{"formula": "monoclinic HfMoN5Ti2Zr", "sg": "Cm, no. 8", "xc": "PET-OMAD-S (machine-learned potential)", "remark": "doubtful: the cell and its end members may not have kept one structure", "E_mix (ref. Hf2ZrTi2N5 and Mo2ZrTi2N5, both C2/m) [meV/atom]": 1.759}